According to r2SCAN, Y2PtIn8 (P4/mmm) has an incompressibility of 70 GPa.

At the r2SCAN+U level, RbCuO (Cmcm) shows an incompressibility of 27 GPa.